Simulation summary

| Formula | Symmetry | System | Functional | Remark | Surface energy σ [J m⁻²] |
|---|---|---|---|---|---|
| Ga2Sr3O6 | I4/mmm | (101) slab, 11.3 Å film | MS1 | doubtful: it includes the strain energy of another functional's geometry | 0.77 |